DFT results

Formula  Space group  Case  Method  Remark  Result
beta-gallium oxide  C2/m  vanadium on the Ga site, lowest-energy configuration for each charge state  DD-r²SCAN  the supercell may bias an open shell's anisotropy; not checked against measurements  slope of the defect formation energy versus biaxial strain in the (001) plane (tensile positive) for charge state 0 -35 meV/%; strain derivative of the defect formation energy under uniaxial tension along [100], charge state 0 -5 meV/%
baddeleyite (zirconia)  -  N–Ta complex (N_O–Ta_Zr), lowest-energy configuration for each charge state  r²SCAN  the supercell may bias an open shell's anisotropy; not checked against measurements  slope of defect formation energy vs. (001) biaxial tensile strain, charge state -1, Fermi level at VBM 14 meV/%; dE^f/dε under [100] uniaxial tension, charge state -1, EF = EV -42 meV/%
cuprite cuprous oxide  -  Cl–N complex (Cl_O–N_O), lowest-energy configuration for each charge state  HSEsol  the supercell may bias an open shell's anisotropy; not checked against measurements  lowest (most negative or least positive) strain derivative of the formation energy among defect orientations, (001) biaxial tension, charge state +1, Fermi level at the valence band maximum -42 meV/%; max. slope of formation energy vs. (001) biaxial tensile strain across orientational variants of the defect, q = +1, EF = VBM 3 meV/%; strain sensitivity of the defect formation energy under [110] uniaxial tensile stress, signed minimum over orientations (q = +1, Fermi level at VBM) -25 meV/%; max ∂E_form/∂ε for [110] uniaxial stress, tension positive, maximum taken over orientations, charge state q = +1, εF = VBM 3 meV/%
α-alumina  -  Zn–H complex (Zn_Al–Hᵢ), lowest-energy configuration for each charge state  r²SCAN  the supercell may bias an open shell's anisotropy; not checked against measurements  slope of defect formation energy vs. (001) biaxial tensile strain, charge state +2, Fermi level at VBM -139 meV/%; strain sensitivity of the defect formation energy under [100] uniaxial tensile stress, signed minimum over orientations (q = +2, Fermi level at VBM) -71 meV/%; max ∂E_form/∂ε for [100] uniaxial stress, tension positive, maximum taken over orientations, charge state q = +2, εF = VBM -38 meV/%
cubic scandium oxide  Ia-3  Al–N complex (Al_Sc–N_O), lowest-energy configuration for each charge state  r²SCAN  the supercell may bias an open shell's anisotropy; not checked against measurements  min. slope of formation energy vs. (001) biaxial tensile strain across orientational variants of the defect, charge 0 52 meV/%; biaxial strain coefficient of the defect formation energy ((001) plane, tensile positive), highest value over all orientations, charge state 0 106 meV/%; dE_f/dε for uniaxial stress ∥ [110] (ε > 0 in tension, q = 0, min. over orientations) 5 meV/%; strain derivative of the defect formation energy for uniaxial stress along [110] (tensile strain positive), charge state 0, maximum over defect orientations 40 meV/%
B1 magnesium oxide  -  Ti–vacancy complex (Ti_Mg–v_O), lowest-energy configuration for each charge state  HSE06  the supercell may bias an open shell's anisotropy; not checked against measurements  min. slope of formation energy vs. (001) biaxial tensile strain across orientational variants of the defect, charge 0 -78 meV/%; biaxial strain coefficient of the defect formation energy ((001) plane, tensile positive), highest value over all orientations, charge state 0 -55 meV/%; dE_f/dε for uniaxial stress ∥ [110] (ε > 0 in tension, q = 0, min. over orientations) -37 meV/%; strain derivative of the defect formation energy for uniaxial stress along [110] (tensile strain positive), charge state 0, maximum over defect orientations -26 meV/%
HfSiO4  I41/amd  Al on Si's site next to a vacancy of O, in its lowest form at each charge  r²SCAN  the supercell may bias an open shell's anisotropy; not checked against measurements  slope of the defect formation energy versus biaxial strain in the (001) plane (tensile positive) for charge state 0 7 meV/%; dE_f/dε for uniaxial stress ∥ [100] (ε > 0 in tension, q = 0, min. over orientations) -1 meV/%; strain derivative of the defect formation energy for uniaxial stress along [100] (tensile strain positive), charge state 0, maximum over defect orientations 8 meV/%
monoclinic HfO2  P21/c  Sc on Hf's site next to Si on Hf's site, in its lowest form at each charge  HSE06  the supercell may bias an open shell's anisotropy; not checked against measurements  slope of defect formation energy vs. (001) biaxial tensile strain, charge state -2, Fermi level at VBM -87 meV/%; dE^f/dε under [100] uniaxial tension, charge state -2, EF = EV -120 meV/%
β-Si3N4  P63/m  Al on Si's site next to Al on Si's site, in its lowest form at each charge  DD-r²SCAN  the supercell may bias an open shell's anisotropy; not checked against measurements  slope of defect formation energy vs. (001) biaxial tensile strain, charge state -1, Fermi level at VBM -257 meV/%; strain sensitivity of the defect formation energy under [100] uniaxial tensile stress, signed minimum over orientations (q = -1, Fermi level at VBM) -102 meV/%; max ∂E_form/∂ε for [100] uniaxial stress, tension positive, maximum taken over orientations, charge state q = -1, εF = VBM -59 meV/%
alpha-quartz germanium dioxide  -  N–N complex (N_O–N_O), lowest-energy configuration for each charge state  DD-r²SCAN  the supercell may bias an open shell's anisotropy; not checked against measurements  slope of defect formation energy vs. (001) biaxial tensile strain, charge state +1, Fermi level at VBM 122 meV/%; strain sensitivity of the defect formation energy under [100] uniaxial tensile stress, signed minimum over orientations (q = +1, Fermi level at VBM) -16 meV/%; max ∂E_form/∂ε for [100] uniaxial stress, tension positive, maximum taken over orientations, charge state q = +1, εF = VBM 115 meV/%
bixbyite In2O3  Ia-3  Mo on In's site next to N on O's site, in its lowest form at each charge  HSE06  the supercell may bias an open shell's anisotropy; not checked against measurements  lowest (most negative or least positive) strain derivative of the formation energy among defect orientations, (001) biaxial tension, charge state +1, Fermi level at the valence band maximum 22 meV/%; max. slope of formation energy vs. (001) biaxial tensile strain across orientational variants of the defect, q = +1, EF = VBM 55 meV/%; strain sensitivity of the defect formation energy under [110] uniaxial tensile stress, signed minimum over orientations (q = +1, Fermi level at VBM) -1 meV/%; max ∂E_form/∂ε for [110] uniaxial stress, tension positive, maximum taken over orientations, charge state q = +1, εF = VBM 26 meV/%
zircon-type ZrSiO₄  -  La–P complex (La_Zr–P_Si), lowest-energy configuration for each charge state  DD-r²SCAN  the supercell may bias an open shell's anisotropy; not checked against measurements  slope of defect formation energy vs. (001) biaxial tensile strain, charge state +1, Fermi level at VBM -331 meV/%; strain sensitivity of the defect formation energy under [100] uniaxial tensile stress, signed minimum over orientations (q = +1, Fermi level at VBM) -168 meV/%; max ∂E_form/∂ε for [100] uniaxial stress, tension positive, maximum taken over orientations, charge state q = +1, εF = VBM -148 meV/%
low quartz (silica)  -  C–Mg complex (C_Si–Mg_Si), lowest-energy configuration for each charge state  HSE06  not checked against measurements  slope of defect formation energy vs. (001) biaxial tensile strain, charge state -2, Fermi level at VBM 13 meV/%; strain sensitivity of the defect formation energy under [100] uniaxial tensile stress, signed minimum over orientations (q = -2, Fermi level at VBM) -32 meV/%; max ∂E_form/∂ε for [100] uniaxial stress, tension positive, maximum taken over orientations, charge state q = -2, εF = VBM 55 meV/%
rhombohedral lanthanum aluminate  -  Hf–vacancy complex (Hf_Al–v_O), lowest-energy configuration for each charge state  HSE06  rough, as the host's stress is far from linear; the supercell may bias an open shell's anisotropy; not checked against measurements  slope of defect formation energy vs. (001) biaxial tensile strain, charge state -1, Fermi level at VBM -255 meV/%; strain sensitivity of the defect formation energy under [100] uniaxial tensile stress, signed minimum over orientations (q = -1, Fermi level at VBM) -63 meV/%; max ∂E_form/∂ε for [100] uniaxial stress, tension positive, maximum taken over orientations, charge state q = -1, εF = VBM -52 meV/%
disilicon dinitride oxide  Cmc2₁  Al–N complex (Al_Si–N_O), lowest-energy configuration for each charge state  r²SCAN  the supercell may bias an open shell's anisotropy; not checked against measurements  slope of the defect formation energy versus biaxial strain in the (001) plane (tensile positive) for charge state 0 -148 meV/%; strain derivative of the defect formation energy under uniaxial tension along [100], charge state 0 -49 meV/%
HfZrO4  Pc  La on Zr's site next to W on Hf's site, an ordered alloy, in its lowest form at each charge  r²SCAN  the supercell may bias an open shell's anisotropy; not checked against measurements  slope of the defect formation energy versus biaxial strain in the (001) plane (tensile positive) for charge state 0 -173 meV/%; strain derivative of the defect formation energy under uniaxial tension along [100], charge state 0 -39 meV/%